With DD-PBE0 on HSE06 geometries, we obtain for a complex of a phosphorus dopant on a silicon site and the carbon self-interstitial in 4H-silicon carbide (P6_3mc) (4H polytype, charge +1, spin 1, on the hexagonal site of Si, about Cs symmetry, nucleus: C with 1 C at 1.36 Å and 2 Si at 1.79 Å, part of the defect and with the most spin) an A_iso(¹³C) of 17.2 MHz, a dipolar part of the ¹³C hyperfine interaction, (A∥ − A_iso)/2 of 26.9 MHz and a spin density integrated over the atom's Voronoi cell of 0.684 electrons.